DFT results

Calculations on TmHF2 in P-3m1 with r²SCAN yield a modulus of elasticity in shear of 40.9 GPa and a tensile modulus of 103 GPa.

Calculations on Ag1 Be2 Cu3 in Imm2 with r²SCAN yield a modulus of elasticity in shear of 59 GPa and a tensile modulus of 155 GPa.